We ran DFT (PBEsol) on a single Hf adatom at a square-microfacet (A-type) step on the Au(111) surface (remark: the same calculation in r2SCAN+rVV10 missed its lab check on metal adatoms; the adatom is metastable, as it's lower once it enters or rearranges the surface) and found that its adsorption energy at the step foot, relative to the free atom (negative = bound) is -6.930 eV.